Computed values

compound, system, functional, remark, yttrium segregation energy with respect to the slab center (negative values favor segregation) [eV per Y]
"free-standing La2O3 (0001) thin film of 6 cation layers (hexagonal, P-3m1)", "1 substitutional Y on La sites per 53 Å² cell, first cation layer, no adsorbates, 2×2 in-plane supercell, hkl relative to a 3.9 Å × 3.9 Å × 6.1 Å cell", PBEsol on r²SCAN+rVV10 geometries, the same calculation in r2SCAN+rVV10 missed its lab check, 0.291